Computed values

## bare Cu(111), surface Cu atom (bonded to 9 Cu, and to In of the adsorbate; level with the adsorbate-free surface's top heavy atom; one of 3 alike) beside the adsorbed product of the step InMe3 → InMe2* + Me*, coverage 1.14 per nm²
r2SCAN+rVV10 results
remark: the product may have lower forms
minimum Cu–Cu bond length: 2.49 angstrom
largest bonded Cu–Cu distance: 2.54 angstrom
Cu(surface)-In(adsorbate) bond distance: 2.66 angstrom